DFT results

Compound	Symmetry	System	Theory	Average volume per atom [Å³ per atom]
aluminum vanadate	I-4m2, #119	+0.5% (100) biaxial strain	CHGNet 0.3.0 (machine-learned potential)	10.6
TiBaTe2H2	Pmm2, #25	+2.25% (100) biaxial strain	SevenNet-0 (machine-learned potential)	21.1
ordered Sc0.5In0.5N	R-3m, #166	-1.6% (0001) biaxial strain	PW91	12.1
MoSeTe	P-3m1, #164	-	LDA	21.7
TlV4O8	P1, #1	-	PBE+U	12.1
Pb3V	Pm-3n, #223	-	PBEsol	25.8
ordered In0.5Ga0.5As	Cm, #8	-	MACE-MPA-0 (machine-learned potential)	26.8
NiCoO2	R-3m, #166	-1.2% (0001) biaxial strain	rigid-ion Morse (force field)	9.2
ordered NiSi0.25Ge0.75	Pm, #6	under uniaxial strain of +1% in the [010] direction	PBE	13.5
W3V	Cmmm, #65	-0.5% (001) biaxial strain	PET-MAD-S 1.6 (machine-learned potential)	15.3
NbHf3O8	Amm2, #38	-	PBE	11.3
AlIn4AsSb4	R-3m, #166	-	r2SCAN	26.2
InGaSeTe	P-3m1	+2% biaxial strain in the (0001) plane	optB88-vdW	32.4
Bi4Mg4YbCa	C2/m, #12	-	PBEsol	29.1
ordered Sn0.5Si0.5O2	P2_1/c, #14	under an applied pressure of 4 GPa	rigid-ion Morse (force field)	9.9
GaIn3PAs3	Pmm2, #25	under uniaxial strain of -1.5% in the [100] direction	PET-OMat-S (machine-learned potential)	27.2